Calculated properties

With r2SCAN with spin-orbit coupling, we obtain for GaAsSe (space group R-3m) an inversion energy by r2SCAN (negative if inverted) of 0.59 eV. With r2SCAN with spin-orbit coupling, we obtain for Ge2SiSe3 (space group P21/m) an inversion energy by r2SCAN (negative if inverted) of 0.07 eV. With r2SCAN with spin-orbit coupling, we obtain for Be6OsFe8Si9 (space group Cmmm) an inversion energy by r2SCAN (negative if inverted) of -0.07 eV. Calculations on Bi4Po2S (space group R-3m) with r2SCAN with spin-orbit coupling yield an inversion energy by r2SCAN (negative if inverted) of -1.56 eV. Calculations on AgLiSe (space group R-3m) with r2SCAN with spin-orbit coupling yield an inversion energy by r2SCAN (negative if inverted) of -0.19 eV.